Q: What does r²SCAN with HSE06 band edges give for Ga2GeO5 (#63)?
A: The p type limit above valence band is 2.31 eV and the n type limit below conduction band is 0.68 eV.

Task: estimate the r²SCAN with HSE06 band edges result for Cu2HgSnSe3S (#8).
Answer: p type limit above valence band 0.13 eV and n type limit below conduction band -0.20 eV

Task: estimate the r²SCAN+rVV10 with HSE06 band edges result for 2H-MoSe2 (remark: only lower bounds; The perfect crystal gains by a distortion that a defect or a carrier set off in another calculation, so it is probably unstable at 0 K, and these numbers are for the undistorted form).
Answer: p type limit above valence band -1.14 eV and n type limit below conduction band -0.93 eV

Q: What does r²SCAN with HSE06 band edges give for distorted perovskite SrHfS3?
A: The p type limit above valence band is 0.32 eV and the n type limit below conduction band is -0.50 eV.

Task: estimate the r²SCAN with HSE06 band edges result for the cadmium zinc sulfide Cd3ZnS4 (#215).
Answer: p type limit above valence band 0.03 eV and n type limit below conduction band -0.73 eV

Q: What does r²SCAN with HSE06 band edges give for Aurivillius-phase Bi2W2O9 (#60) (remark: only lower bounds)?
A: The p type limit above valence band is 1.46 eV and the n type limit below conduction band is 0.19 eV.

Q: What does r²SCAN+rVV10 with HSE06 band edges give for the calcium bismuth selenide Ca2Bi2Se5 (#164)?
A: The p type limit above valence band is 0.36 eV and the n type limit below conduction band is 0.40 eV.

Task: estimate the r²SCAN+rVV10 with HSE06 band edges result for the tin telluride SnTe (#62).
Answer: p type limit above valence band -0.48 eV and n type limit below conduction band -0.22 eV

Task: estimate the r²SCAN+rVV10 with HSE06 band edges result for the barium scandium telluride BaSc2Te4 (#62).
Answer: p type limit above valence band -0.74 eV and n type limit below conduction band -0.58 eV

Task: estimate the r²SCAN+rVV10 with HSE06 band edges result for the magnesium cadmium selenide MgCd3Se4 (#215).
Answer: p type limit above valence band 0.05 eV and n type limit below conduction band -0.66 eV

Task: estimate the r²SCAN with HSE06 band edges result for the gallium aluminum oxide GaAlO3 (#33).
Answer: p type limit above valence band 1.41 eV and n type limit below conduction band 0.47 eV

Task: estimate the r²SCAN with HSE06 band edges result for Ba2WO3F4 (#9) (remark: only lower bounds).
Answer: p type limit above valence band 2.45 eV and n type limit below conduction band 0.02 eV

Task: estimate the r²SCAN with HSE06 band edges result for the strontium calcium germanide SrCa3Ge2 (#26).
Answer: p type limit above valence band -0.43 eV and n type limit below conduction band -0.56 eV

Task: estimate the r²SCAN+rVV10 with HSE06 band edges result for the cesium sodium telluride CsNaTe (#129).
Answer: p type limit above valence band -0.26 eV and n type limit below conduction band -0.41 eV

Task: estimate the r²SCAN with HSE06 band edges result for skutterudite IrP3.
Answer: p type limit above valence band -2.14 eV and n type limit below conduction band -0.61 eV

Task: estimate the r²SCAN with HSE06 band edges result for Cu2CdSiTeSe3 (Cm).
Answer: p type limit above valence band 0.03 eV and n type limit below conduction band 0.61 eV

Q: What does r²SCAN+rVV10 with HSE06 band edges give for the mercury zinc telluride HgZn2Te3 (#9)?
A: The p type limit above valence band is -0.45 eV and the n type limit below conduction band is 0.33 eV.

Task: estimate the r²SCAN with HSE06 band edges result for SiB3 (Imma).
Answer: p type limit above valence band -0.18 eV and n type limit below conduction band -0.41 eV

Q: What does r²SCAN+rVV10 with HSE06 band edges give for the silver gallium aluminum telluride Ag2GaAlTe4 (#82)?
A: The p type limit above valence band is -0.24 eV and the n type limit below conduction band is 0.79 eV.

Q: What does r²SCAN with HSE06 band edges give for Nb2O2(Se2O5)(SeO3)2 (#7)?
A: The p type limit above valence band is 1.46 eV and the n type limit below conduction band is 0.91 eV.

Task: estimate the r²SCAN with HSE06 band edges result for double perovskite La2ZnTiO6.
Answer: p type limit above valence band 1.62 eV and n type limit below conduction band 1.17 eV

Q: What does r²SCAN with HSE06 band edges give for the yttrium scandium nitride Y2ScN3 (#164)?
A: The p type limit above valence band is 0.05 eV and the n type limit below conduction band is -2.41 eV.

Q: What does r²SCAN+rVV10 with HSE06 band edges give for Al4(P2S6)3 (#5)?
A: The p type limit above valence band is 0.47 eV and the n type limit below conduction band is 1.16 eV.

Task: estimate the r²SCAN with HSE06 band edges result for Ag2Ga2SeS3 (#5).
Answer: p type limit above valence band -0.02 eV and n type limit below conduction band 0.52 eV